Crystal; Space group; System; Theory; Remark; Result
solid Y(C11H24N3)(C5H5)2 (C11H24N3 has SMILES CC(C)[N-]C(=NC(C)(C)C)NC(C)C); -; molecular crystal, space group Pbca, 8 formula units per primitive cell, hypothetical packing copied from the Er analogue; PBE0-D4//rev-vdW-DF2; the same calculation in rev-vdW-DF2 missed its lab check on differences between like compounds; "static sublimation energy (no vibrations) 114.7 kJ/mol; sublimation enthalpy at 298 K (estimated as the static energy minus 2RT) 109.7 kJ/mol; D4 dispersion part of the static sublimation energy 125.3 kJ/mol"
boron diffusion along the coincidence-site-lattice interface between rhodium (111) and titanium-terminated TiN(111); -; 16:13 heterointerface supercell, azimuthal angle 13.9°, misfit strain of -0.4% and -0.4% accommodated in TiN; PBEsol; "the same calculation in r2SCAN missed its lab check; an idealized interface"; "migration barrier of the interstitial B (along [-101]) 2.03 eV; migration barrier of the interstitial B (along [1-21]) 2.03 eV"
InGaZnO4; -; recoiling O atom, layered, Ga/Zn-ordered structure, axes b < a < c, bonded to 2 Ga and 2 Zn, 182-atom cell at 0 K, kicked along [0.73 1 0.09], 38° from pointing at a bonded neighbour, on a line that passes 0.5 Å from the O atom 3.2 Å ahead, one trajectory after a recoil of 15.7 eV; r²SCAN molecular dynamics; may be off, as a trajectory didn't conserve energy well; "distance of the struck atom from its site (at 28.78 fs) 2.47 Å; distance of the struck atom from its site (at 42.28 fs) 2.54 Å; distance of the struck atom from its site (at 63.67 fs) 3.03 Å; distance of the struck atom from its site (at 95.78 fs) 3.76 Å; distance of the struck atom from its site (at 140.77 fs) 4.00 Å; distance of the struck atom from its site (at 208.27 fs) 3.41 Å"
In-Ga-Zn oxide (amorphous, 1:3:2 metal atomic ratio); -; "O atom (bonded to 3 Ga; 2.76 Å from the defect) at an O vacancy (charge +2; the missing O was bonded to 2 Ga and 1 Zn; nearest metals Ga at 2.0 Å, Zn at 2.2 Å, Ga at 2.2 Å, Ga at 2.9 Å and Ga at 2.9 Å)"; r2SCAN; "such values missed their lab check; a learned potential made the glass"; "quadrupole coupling C_Q of ¹⁷O 6.01 MHz; field-gradient asymmetry η 0.18"
In-Ga-Zn oxide (amorphous, 2:1:3 metal atomic ratio); -; "O atom (neighbours Zn at 1.94 Å (which has 5 O), Zn at 2.01 Å (4 O), In at 2.21 Å (6 O), In at 2.21 Å (5 O); 3.73 Å from the defect) at an O vacancy (charge 0; the missing O was bonded to 1 Ga and 3 Zn; nearest metals Ga at 1.6 Å, Zn at 1.7 Å, Zn at 1.9 Å, Zn at 2.4 Å and Zn at 3.4 Å)"; r²SCAN with a full core hole; "such values missed their lab check; a learned potential made the glass"; "shift of the onset of the O K-edge absorption (relative to the same atom without the defect) -0.43 eV; shift of the centroid of the O K-edge absorption (relative to the same atom without the defect) 0.08 eV"
alpha-quartz SiO2; P3221; Ga on Si's site next to interstitial Na, in its lowest form at each charge; r2SCAN; "the supercell may bias an open shell's anisotropy; not checked against measurements"; "lowest principal value of the elastic dipole (positive if it expands the crystal) (charge +1, Fermi level at the valence band top) -1.2 eV; middle principal value of the elastic dipole (positive if it expands the crystal) (charge +1, Fermi level at the valence band top) 5.2 eV; highest principal value of the elastic dipole (positive if it expands the crystal) (charge +1, Fermi level at the valence band top) 11.2 eV"
4H-silicon carbide; P6₃mc, hexagonal; magnesium-boron pair (Mg_Si–B_Si), 4H polytype, charge +1, spin 1, on the quasi-cubic site of Si and the quasi-cubic site of Si, about C1 symmetry, nucleus: B with 4 C at 1.62 to 1.82 Å, part of the defect, 3.62 Å from the atom with the most spin; r²SCAN on HSE06 geometries; -; "quadrupole coupling eQVzz/h of ¹¹B 2.04 MHz; net spin on the atom (in its Voronoi cell) 0.001 electrons"
monoclinic P21/c HfO₂ with 12.5% cation-site Al doping and 3.12% of O sites vacant for charge compensation; -; 0% biaxial strain relative to the polar phase's (001) plane, lowest-energy orientation for this phase, one Hf₂₈Al₄O₆₂ SQS cell; HSE06 on r²SCAN+rVV10 geometries; "not checked against measurements; a more distorted form of the stress-free polar phase is lower"; energy relative to the polar Pca21 film -57.4 meV per formula unit
AlH(N(CH₃)₃)* → AlH* + N(CH₃)₃* on the Al-terminated NiAl(100) surface; -; -; rev-vdW-DF2; this method puts whole depositions too far uphill; reaction energy (each species adsorbed separately) -0.08 eV
amorphous In-Ga-Zn oxide (In:Ga:Zn = 1:2:1); -; O atom (bonded to 1 In, 1 Ga and 1 Zn at 1.84 to 2.15 Å), defect-free, quenched sample 6; LAK on r²SCAN geometries; "such values missed their lab check; a learned potential made the glass"; quadrupole coupling C_Q of ¹⁷O 4.31 MHz
an extra Ni atom in amorphous MgSiO3; -; mean over cells' lowest sites; r2SCAN; "not checked against measurements; a learned potential made the glass; charge or spin leaves the guest in some cells; inside a band"; transition level above valence band (+3/+2) -0.85 eV
IrAl; Pm3̄m, cubic; lithium diffusing by the vacancy mechanism, substituting for Ir, as a complex with a vacant Ir site; PBEsol on r²SCAN geometries; "not checked against measurements; an upper bound; activation energies built on it missed their lab check"; "migration barrier (in all three dimensions) 4.62 eV; top of the highest hop in which the guest moves (above the lowest guest-vacancy pair) 1.77 eV"